Computed values

PBEsol predicts that orthorhombic Cu2GeSe3 (under biaxial strain of +1% in the (010) plane) (remark: without LO-TO splitting) has a highest phonon wavenumber at q = 0 (without LO–TO splitting) of 261 cm^-1.
PBEsol gives LiInAs in P-3m1 (remark: doubtful: two programs disagree under PBEsol; without LO-TO splitting) a highest phonon wavenumber at q = 0 (without LO–TO splitting) of 336 cm^-1.
PBEsol predicts that Au2GaY3 in P4/mmm, no. 123 (remark: without LO-TO splitting) has a highest phonon wavenumber at q = 0 (without LO–TO splitting) of 166 cm^-1.
HSE06 gives CrRu2Zn in Fm-3m, no. 225 (under 10 GPa) (remark: without LO-TO splitting) a highest phonon wavenumber at q = 0 (without LO–TO splitting) of 269 cm^-1.
PBEsol gives Ti3PtN in Pmmm (remark: without LO-TO splitting) a highest phonon wavenumber at q = 0 (without LO–TO splitting) of 696 cm^-1.
HISS predicts that Au4Nb in I4/m, no. 87 (remark: without LO-TO splitting) has a highest phonon wavenumber at q = 0 (without LO–TO splitting) of 169 cm^-1.
LDA predicts that HfN2Zn in I-42d, no. 122 (remark: without LO-TO splitting) has a highest phonon wavenumber at q = 0 (without LO–TO splitting) of 768 cm^-1.
HSE06 gives HfP2Si in Pm, no. 6 (remark: without LO-TO splitting) a highest phonon wavenumber at q = 0 (without LO–TO splitting) of 524 cm^-1.
HSE06 gives AlInSb2 in P-4m2, no. 115 (under biaxial strain of +1.6% in the (001) plane) (remark: without LO-TO splitting) a highest phonon wavenumber at q = 0 (without LO–TO splitting) of 317 cm^-1.
LDA gives kesterite Ag2SnTe4Zn (under biaxial strain of +1.5% in the (001) plane) (remark: without LO-TO splitting) a highest phonon wavenumber at q = 0 (without LO–TO splitting) of 182 cm^-1.
SevenNet-l3i5 (machine-learned potential) gives AuGeLa2 in Fm-3m, no. 225 (remark: without LO-TO splitting) a highest phonon wavenumber at q = 0 (without LO–TO splitting) of 98 cm^-1.
HSEsol predicts that GeSi2Sn in Cc, no. 9 ([001] axis strained by +2%, remaining dimensions unchanged) (remark: without LO-TO splitting) has a highest phonon wavenumber at q = 0 (without LO–TO splitting) of 481 cm^-1.
PET-MAD-S 1.6 (machine-learned potential) gives PtS in P42/m (-1.5% uniaxial strain along [110]) (remark: without LO-TO splitting) a highest phonon wavenumber at q = 0 (without LO–TO splitting) of 439 cm^-1.
LDA predicts that CuGa2Ir in Fm-3m, no. 225 (remark: without LO-TO splitting) has a highest phonon wavenumber at q = 0 (without LO–TO splitting) of 193 cm^-1.
r²SCAN predicts that HgNa2S4Si in I-42m, no. 121 (at the lattice parameters of Ag2HgSiS4) (remark: without LO-TO splitting) has a highest phonon wavenumber at q = 0 (without LO–TO splitting) of 545 cm^-1.
SevenNet-l3i5+D3(BJ) (machine-learned potential) gives F6Ge4S in R3, no. 146 (under 3 GPa) (remark: doubtful: it relaxed to a cell whose proportions differ from the given one's by over 8%; without LO-TO splitting) a highest phonon wavenumber at q = 0 (without LO–TO splitting) of 410 cm^-1.
HSE06 predicts that CN4Si2 in Aea2, no. 41 (uniaxial [100] strain of +2.4%) (remark: without LO-TO splitting) has a highest phonon wavenumber at q = 0 (without LO–TO splitting) of 2356 cm^-1.
r2SCAN+D3(BJ)-ATM predicts that AlInO6W in P-31c, no. 163 (under biaxial strain of +2% in the (0001) plane) (remark: without LO-TO splitting) has a highest phonon wavenumber at q = 0 (without LO–TO splitting) of 812 cm^-1.
HSE06 predicts that TaFePtPd in I-4m2 (+2% biaxial strain in the (001) plane) (remark: without LO-TO splitting) has a highest phonon wavenumber at q = 0 (without LO–TO splitting) of 200 cm^-1.
MACE-MPA-0 (machine-learned potential) predicts that CuIrNi in P3m1, no. 156 (at the lattice parameters of CoNiCu) (remark: without LO-TO splitting) has a highest phonon wavenumber at q = 0 (without LO–TO splitting) of 315 cm^-1.
PBEsol gives Co2PbSn3 in Fmm2, no. 42 (remark: without LO-TO splitting) a highest phonon wavenumber at q = 0 (without LO–TO splitting) of 212 cm^-1.
PBEsol predicts that KLaSTe in R3m, no. 160 (remark: without LO-TO splitting) has a highest phonon wavenumber at q = 0 (without LO–TO splitting) of 202 cm^-1.
PET-OMat-S (machine-learned potential) predicts that LuRbS2 in P6_3/mmc, no. 194 (at the lattice parameters of RbScS2) (remark: without LO-TO splitting) has a highest phonon wavenumber at q = 0 (without LO–TO splitting) of 309 cm^-1.
LDA gives Al2I2SSe in P-1, no. 2 (remark: doubtful: it relaxed to a cell whose proportions differ from the given one's by over 8%; without LO-TO splitting) a highest phonon wavenumber at q = 0 (without LO–TO splitting) of 446 cm^-1.
GFN1-xTB (tight binding) gives AsB2P in P-4m2, no. 115 (under biaxial strain of -0.75% in the (100) plane) (remark: without LO-TO splitting) a highest phonon wavenumber at q = 0 (without LO–TO splitting) of 755 cm^-1.
r2SCAN+D3(BJ)-ATM predicts that Br6Li2NaSb in R-3, no. 148 (remark: without LO-TO splitting) has a highest phonon wavenumber at q = 0 (without LO–TO splitting) of 269 cm^-1.
PET-OMat-S (machine-learned potential) predicts that Si3Ge7 in R3m (+1% biaxial strain in the (0001) plane) (remark: without LO-TO splitting) has a highest phonon wavenumber at q = 0 (without LO–TO splitting) of 443 cm^-1.
PET-OMAD-S (machine-learned potential) predicts that SrAgP in P-6m2 (remark: without LO-TO splitting) has a highest phonon wavenumber at q = 0 (without LO–TO splitting) of 253 cm^-1.
vdW-DF2 predicts that Ba2Al in I4/mmm (remark: without LO-TO splitting) has a highest phonon wavenumber at q = 0 (without LO–TO splitting) of 143 cm^-1.
MACE-MPA-0 (machine-learned potential) gives TaW5 in Cmmm, no. 65 (remark: without LO-TO splitting) a highest phonon wavenumber at q = 0 (without LO–TO splitting) of 204 cm^-1.
PBEsol gives As2B3InPSb in Pm, no. 6 (remark: without LO-TO splitting) a highest phonon wavenumber at q = 0 (without LO–TO splitting) of 734 cm^-1.
PBEsol gives Al3As6PSb4 in R3m, no. 160 (remark: doubtful: it relaxed to a cell whose proportions differ from the given one's by over 8%; without LO-TO splitting) a highest phonon wavenumber at q = 0 (without LO–TO splitting) of 454 cm^-1.